Simulation summary

crystal, case, method, remark, C_Q(⁷¹Ga) [MHz]
amorphous InGaZnO4 quenched at 270 K/ps, "Ga atom (bonded to 5 O at 1.86 to 2.03 Å), quenched sample no. 4, free of defects", LAK on r2SCAN geometries, "such values missed their lab check; a learned potential made the glass; the sign means little, as η is near 1", 5.7
a-Ga2O3, "Ga atom (bonded to 5 O at 1.89 to 2.04 Å) (the lower in coupling of 2 such), quenched sample no. 3, free of defects", r2SCAN with semicore states, such values missed their lab check; a learned potential made the glass, 18.6